Calculated properties

Compound & Symmetry & Method & Mixing energy relative to NiAlPb and PdAlPb in the F4̄3m structure [meV/atom] \\
\hline
NiPdAl₂Pb₂ & P4̄m2, no. 115 & EAM (force field) & 2.207 \\